At the PBE0-D3(BJ) level, the gas-phase reaction LaCl3(NH2Me) → LaCl3 + MeNH2 (remark: not checked against measurements) shows a BDE at 298 K of 126.6 kJ/mol and a reaction entropy at a temperature of 298 K and a pressure of 1 bar of 152 J/(mol K). According to ωB97M(2)//PBE0-D3(BJ), the gas-phase reaction AlMe2(OiPr) → AlMe2 + OiPr (remark: not checked against measurements) has a BDE at 298 K of 498.6 kJ/mol. According to r2SCAN-D4//PBE0-D3(BJ), the gas-phase reaction CoCp(C4H6) → Co(C4H6) + Cp (C4H6: butadiene) (remark: not checked against measurements; a ground state's spin is unsure) has a BDE at 298 K of 415.2 kJ/mol. At the r2SCAN-D4//PBE0-D3(BJ) level, the gas-phase reaction In(NMe2)3 → In(NMe2)2 + NMe2 (remark: not checked against measurements) shows a BDE at 298 K of 180.1 kJ/mol. According to r2SCAN-D4//PBE0-D3(BJ), the gas-phase reaction Te(nPr)2 → Te(nPr) + nPr has a BDE at 298 K of 195.7 kJ/mol. According to ωB97M-V//PBE0-D3(BJ), the gas-phase reaction GeCl3(NH2) → GeCl2(NH2) + Cl has a BDE at 298 K of 375.0 kJ/mol, a ΔrG (298 K, 1 bar) of 334 kJ/mol, a ΔrG (500 K, 1 bar) of 306 kJ/mol and a ΔrG (700 K, 1 bar) of 277 kJ/mol. According to ωB97M-V//PBE0-D3(BJ), the gas-phase reaction InH2(iBu) → InH2 + iBu (remark: not checked against measurements) has a BDE at 298 K of 257.8 kJ/mol, a ΔrG (298 K, 1 bar) of 206 kJ/mol, a ΔrG (500 K, 1 bar) of 170 kJ/mol and a ΔrG (700 K, 1 bar) of 134 kJ/mol. At the PBE0-D3(BJ) level, the gas-phase reaction AuMe(C2H4) → AuMe + C2H4 (remark: this method missed its lab check) shows a BDE at 298 K of 118.7 kJ/mol and a reaction entropy at a temperature of 298 K and a pressure of 1 bar of 134 J/(mol K). According to r2SCAN-D4//PBE0-D3(BJ), the gas-phase reaction CrF4 → CrF3 + F has a BDE at 298 K of 424.8 kJ/mol. According to PBE0-D3(BJ), the gas-phase reaction GaCl(NH2)2 → Ga(NH2)2 + Cl (remark: not checked against measurements) has a BDE at 298 K of 438.3 kJ/mol and a reaction entropy at a temperature of 298 K and a pressure of 1 bar of 128 J/(mol K). At the ωB97M-V//PBE0-D3(BJ) level, the gas-phase reaction PH2(nPr) → PH2 + nPr shows a BDE at 298 K of 297.5 kJ/mol, a ΔrG (298 K, 1 bar) of 244 kJ/mol, a ΔrG (500 K, 1 bar) of 207 kJ/mol and a ΔrG (700 K, 1 bar) of 170 kJ/mol. According to r2SCAN-D4//PBE0-D3(BJ), the gas-phase reaction BMeF2 → BMeF + F (remark: not checked against measurements) has a BDE at 298 K of 702.2 kJ/mol. According to ωB97M-V//PBE0-D3(BJ), the gas-phase reaction Co(dmap)3 → Co(dmap)2 + dmap (dmap: 1-dimethylamino-2-propoxo) (remark: not checked against measurements; a ground state's spin is unsure) has a BDE at 298 K of 156.3 kJ/mol, a ΔrG (298 K, 1 bar) of 92 kJ/mol, a ΔrG (500 K, 1 bar) of 47 kJ/mol and a ΔrG (700 K, 1 bar) of 2 kJ/mol. At the ωB97M-V//PBE0-D3(BJ) level, the gas-phase reaction NiCp2 → NiCp + Cp (remark: not checked against measurements; unsure, as CCSD(T) disagrees) shows a BDE at 298 K of 333.9 kJ/mol, a ΔrG (298 K, 1 bar) of 273 kJ/mol, a ΔrG (500 K, 1 bar) of 232 kJ/mol and a ΔrG (700 K, 1 bar) of 191 kJ/mol. At the ωB97M(2)//PBE0-D3(BJ) level, the gas-phase reaction SeMeBr → SeMe + Br shows a BDE at 298 K of 214.7 kJ/mol. At the ωB97M-V//PBE0-D3(BJ) level, the gas-phase reaction Mg(SMe)2 → Mg(SMe) + SMe (remark: not checked against measurements) shows a BDE at 298 K of 312.5 kJ/mol, a ΔrG (298 K, 1 bar) of 268 kJ/mol, a ΔrG (500 K, 1 bar) of 234 kJ/mol and a ΔrG (700 K, 1 bar) of 200 kJ/mol. At the PBE0-D3(BJ) level, the gas-phase reaction PMe2(NEtMe) → PMe2 + NEtMe (remark: not checked against measurements) shows a BDE at 298 K of 274.5 kJ/mol and a reaction entropy at a temperature of 298 K and a pressure of 1 bar of 195 J/(mol K). At the PBE0-D3(BJ) level, the gas-phase reaction CuEt → Cu + Et shows a BDE at 298 K of 203.9 kJ/mol and a reaction entropy at a temperature of 298 K and a pressure of 1 bar of 134 J/(mol K). At the ωB97M-V//PBE0-D3(BJ) level, the gas-phase reaction LaCl3(py) → LaCl3 + pyridine (py: pyridine) (remark: not checked against measurements) shows a BDE at 298 K of 130.2 kJ/mol, a ΔrG (298 K, 1 bar) of 85 kJ/mol, a ΔrG (500 K, 1 bar) of 50 kJ/mol and a ΔrG (700 K, 1 bar) of 16 kJ/mol. According to CCSD(T)//PBE0-D3(BJ), the gas-phase reaction Mo(EtCp)(CO)2(NO) → Mo(CO)2(NO) + EtCp (remark: not checked against measurements; a large T1 diagnostic; the program warned about an electronic state) has a BDE at 298 K of 539.1 kJ/mol. At the r2SCAN-D4//PBE0-D3(BJ) level, the gas-phase reaction WF5(SMe) → WF5 + SMe (remark: not checked against measurements) shows a BDE at 298 K of 258.6 kJ/mol. At the PBE0-D3(BJ) level, the gas-phase reaction SnCl3(NH2) → SnCl3 + NH2 (remark: not checked against measurements) shows a BDE at 298 K of 285.2 kJ/mol and a reaction entropy at a temperature of 298 K and a pressure of 1 bar of 150 J/(mol K). According to ωB97M-V//PBE0-D3(BJ), the gas-phase reaction Ir(iPr-amd)3 → Ir(iPr-amd)2 + iPr-amd (iPr-amd: N,N'-diisopropylacetamidinato) (remark: not checked against measurements) has a BDE at 298 K of 316.7 kJ/mol, a ΔrG (298 K, 1 bar) of 239 kJ/mol, a ΔrG (500 K, 1 bar) of 185 kJ/mol and a ΔrG (700 K, 1 bar) of 132 kJ/mol. According to r2SCAN-D4//PBE0-D3(BJ), the gas-phase reaction Mn(dmae)2 → Mn(dmae) + dmae (dmae: 2-dimethylaminoethoxo) (remark: not checked against measurements; the functionals disagree widely) has a BDE at 298 K of 386.0 kJ/mol. According to PBE0-D3(BJ), the gas-phase reaction AlH2(OMe) → AlH2 + OMe (remark: not checked against measurements) has a BDE at 298 K of 452.3 kJ/mol and a reaction entropy at a temperature of 298 K and a pressure of 1 bar of 152 J/(mol K). At the PBE0-D3(BJ) level, the gas-phase reaction AuCl(PEt3) → AuCl + PEt3 (remark: this method missed its lab check) shows a BDE at 298 K of 311.4 kJ/mol and a reaction entropy at a temperature of 298 K and a pressure of 1 bar of 164 J/(mol K). At the PBE0-D3(BJ) level, the gas-phase reaction TeHBr → TeH + Br (remark: spin-orbit coupling is treated only roughly) shows a BDE at 298 K of 205.8 kJ/mol and a reaction entropy at a temperature of 298 K and a pressure of 1 bar of 104 J/(mol K). According to ωB97M(2)//PBE0-D3(BJ), the gas-phase reaction HfCl3(OiPr) → HfCl2(OiPr) + Cl (remark: not checked against measurements) has a BDE at 298 K of 510.0 kJ/mol. According to r2SCAN-D4//PBE0-D3(BJ), the gas-phase reaction Sn(GeH3)Cl3 → SnCl3 + GeH3 has a BDE at 298 K of 238.8 kJ/mol. According to ωB97M(2)//PBE0-D3(BJ), the gas-phase reaction OsO2 → OsO + O (remark: not checked against measurements; spin-orbit coupling is treated only roughly; a ground state's spin is unsure) has a BDE at 298 K of 649.6 kJ/mol. At the ωB97M(2)//PBE0-D3(BJ) level, the gas-phase reaction Zr(OMe)4(C2H4) → Zr(OMe)4 + C2H4 (remark: not checked against measurements; a ligand is only loosely held) shows a BDE at 298 K of 9.7 kJ/mol. At the CCSD(T)//PBE0-D3(BJ) level, the gas-phase reaction Nb(nPr)Cl4 → NbCl4 + nPr (remark: not checked against measurements) shows a BDE at 298 K of 165.4 kJ/mol.